| crystal | symmetry | case | method | remark | result |
|---|---|---|---|---|---|
| Co7Fe(11-20) | P-6m2 | thickness t = 6.1 Å | r2SCAN | doubtful: the cells may differ in a second way, such as a distortion that only some of them made, so their differences needn't come from the stated change | surface energy σ 2.33 J m⁻² |
| Al4Co | I4/mmm | neutral C interstitial, simulation box of 25 atoms | AM05 | - | electronic density of states near the Fermi level (within about 0.4 eV) 0.415 states/eV per atom |
| MnMoNbTa(110) | F-43m | thickness t = 4.4 Å | HSE06 | - | workfunction 4.36 eV |
| MnNi2Al3 | P4/mmm | - | LDA | - | net magnetization 0.35 μ_B/atom |
| In6GaP4As3 | Cm | neutral As vacancy (next to 1 Ga and 3 In), 42-atom cell | LDA | doubtful: the moment doesn't fit the electron count, so bands are partly filled on this k-mesh | calculated ε(lowest unoccupied) − ε(highest occupied) 0.000 eV |
| CGe4Sn3 | R3m | - | MACE-MPA-0 (machine-learned potential) | - | mean atomic volume 24.2 Å3/atom |
| AlGaMgSe2Te2 | P1 | - | PBEsol | - | static relative permittivity 10.2 |
| Al4Co2PtRu(11-20) | R-3m | thickness t = 8.3 Å | r2SCAN | - | workfunction 4.91 eV |
| Cu2NbSi4Zr | P4mm | - | PBEsol | - | electronic density of states near the Fermi level (within about 0.4 eV) 0.221 states/eV per atom |
| NiPt2Zn(100) | I4/mmm | thickness t = 9.7 Å | AM05 | - | net magnetization 0.24 μ_B/atom |
| HfZrGe2As2 | P4mm | Si substituting for As (5-fold site), 1 in 8 | SCAN+rVV10 | - | substitutional energy 1.49 eV |
| Cs2HfCl5I | I4mm | - | HSE06 | - | heat of formation -2.05 eV/atom |
| HfRh5Y4(110) | P4/mmm | thickness t = 9.4 Å | r2SCAN+D3(BJ) | - | surface energy σ 1.70 J m⁻² |
| Ag2Au6Zn3 | C2/m | - | PBEsol | - | electronic density of states near the Fermi level (within about 0.4 eV) 0.256 states/eV per atom |
| Ni2SnU2(100) | P4/mbm | thickness t = 10.0 Å | PBEsol | - | electronic density of states near the Fermi level (within about 0.2 eV) 1.825 states/eV per atom; near-E_F spin polarization 44.85 %; largest single-site spin moment (m_max) 1.178 μ_B |
| Li4O5U(110) | I4/m | thickness t = 18.9 Å | TASK | - | electron affinity χ 2.88 eV |
| ordered PtGe0.5Si0.5 | Pmc21 | neutral Pt vacancy (site 3 of 4), simulation box of 32 atoms | PBEsol | - | electronic density of states near the Fermi level (within about 0.4 eV) 0.268 states/eV per atom |
| BiCuO3(001) | P21/c | thickness t = 12.6 Å | r2SCAN | - | ionization potential 5.61 eV |
| ordered Hf0.5Zr0.5Ag | Cmm2 | - | MS-PBEl | - | electronic density of states near the Fermi level (within about 0.4 eV) 0.513 states/eV per atom |
| BCaCuN | P4/nmm | Pb substitutional on Ca, 1-in-8 replacement | LDA | - | electronic density of states near the Fermi level (within about 0.4 eV) 0.266 states/eV per atom |
| MoSe8Ti2Zr | C2/m | - | HSEsol | - | largest single-site spin moment (m_max) 1.771 μ_B |
| MgTiZn6 | P4/mmm | Cd substitutional on Mg, 1-in-4 replacement | AM05 | - | electronic density of states near the Fermi level (within about 0.4 eV) 0.513 states/eV per atom |
| Zr6FeAl2 | P-62m | neutral Al vacancy, 27-atom cell, from the pure elements | AM05 | doubtful: it includes the strain energy of another functional's geometry | E_f 2.82 eV |
| Ir2Rh7 | P-31m | - | vdW-DF-C09 | - | electronic density of states near the Fermi level (within about 0.4 eV) 1.279 states/eV per atom |
| As2In5P2Sb | P1 | - | MACE-MPA-0 (machine-learned potential) | - | longitudinal acoustic velocity (polycrystalline average) 4.045 km s⁻¹; polycrystalline transverse sound velocity 2.072 km s⁻¹; Debye temperature from elastic constants 223.9 K |
| rhombohedral BiFeO3 | R3c | Cr substitutional on Bi, 1-in-8 replacement | mBEEF | - | net μ_spin per cell 3 μ_B; largest single-site spin moment (m_max) 3.975 μ_B |
| Hg2Mg2SSe3 | Pm | - | mBEEF | - | conduction-band effective mass 0.16 m₀ |
| CoInNiZr | F-43m | - | r2SCAN | - | mean atomic volume 15.6 Å3/atom |
| Be3N2 | - | film with its surfaces parallel to the (10-10) planes, approx. thickness 7 Å, Mg instead of the outermost Be | HSE06 | - | calculated minimum vertical band gap 1.832 eV |
| As3Ga3Y10 | P-62m | Hf substitutional on Y (8-fold site), dopant: Hf, 5% | optB88-vdW | - | electronic density of states near the Fermi level (within about 0.4 eV) 0.783 states/eV per atom |
| Nb2Ru3Ti(11-20) | P-3m1 | thickness t = 8.8 Å | PET-OMAD-S (machine-learned potential) | - | surface energy σ 2.11 J m⁻² |
| ordered Sn0.1875Ge0.6875Si0.125 | P3m1 | In substitutional on Sn (site 1 of 3), 1-in-9 replacement | PBEsol | - | calculated ε(lowest unoccupied) − ε(highest occupied) 0.000 eV |